Calculated properties

C2SiZr [P6_3mc] | PBE0@PBE | calculated band-gap energy: 1.93 eV
RuSn2 [P4_2/mnm] | DFT-r2SCAN (remark: doubtful: so small a gap may close between the k-points) | calculated band-gap energy: 0.05 eV
β-CK2O3 [C2/c], +0.5% [010] uniaxial strain | DFT-PBE | calculated band-gap energy: 3.76 eV
CdO6Zn5 [Cm], -3% (010) biaxial strain | HSE06@PBE | calculated band-gap energy: 2.08 eV